Simulation summary

According to r2SCAN meta-GGA, the (100) surface of Ti6MoCu [I4/mmm] (6.4 Å film) has an electron work function of 4.1 eV.
According to MACE-MPA-0 (machine-learned potential), Sb(Ge) (site 1 of 5) in monoclinic Mo3VGe5Si3 [Pm, monoclinic] (1 in 10) has a substitutional energy of 0.8 eV.
At the HSE06 hybrid DFT level, the (101) facet of tetragonal In4AuNi [P4/mmm, tetragonal] (11.0 Å film) shows a calculated E_gap of 0.0 eV.
At the DFT (PBEsol) level, tetragonal RuV8 [I4/mmm, tetragonal] shows an atomic volume of 13 Å3/atom.
According to PET-OMAD-S (machine-learned potential), the (101) facet of tetragonal Zn4PtY5 [P4/mmm, tetragonal] (10.4 Å film) has a γ_surf of 1.2 J/m².
According to DFT (PBEsol), Sm substituting for Ce in CeMnNi4 [F-43m] (1 in 4) (remark: doubtful: the run may have ended in a false, metastable or unconverged electronic or spin state) has a spin polarization near EF of -2.49 % and a cell spin magnetic moment of 25.29 Bohr magnetons.
At the DFT-LDA level, Ag(Ir) in rhombohedral CuNiIrBa [R3m, rhombohedral] (1 in 8) (remark: doubtful: it includes the strain energy of another functional's geometry) shows a substitutional energy of 0.2 eV.
According to HSE06 hybrid DFT, Al(P)[0] (next to 3 Al and 1 Ga) in rhombohedral Al2Ga2NP3 [R3m, rhombohedral] (32-atom cell, from the pure elements) (remark: doubtful: it includes the strain energy of another functional's geometry) has an energy of formation of 4.1 eV.